Calculated properties

## ordered GaP0.5As0.5 (P3m1)
DFT-PBEsol results
elastic modulus C33: 171.2 GPa
elastic modulus C44: 38.19 GPa
Poisson's ratio νH in the Hill approximation: 0.244
theoretical Vickers hardness (Hv, empirical model): 7.145 GPa
polycrystalline longitudinal sound velocity: 5.412 km s⁻¹
vt (polycrystal): 3.148 km s⁻¹

## Pb1 Pt1 S4 (P-3m1)
optB88-vdW results
elastic modulus C33: 33.59 GPa
elastic modulus C44: 10.86 GPa
Poisson's ratio νH in the Hill approximation: 0.289